DFT results

Zn₉O₈(OH)F (space group #1) by HSE06+D3 → computed least direct gap 2.53 eV, density 5.51 g/cm³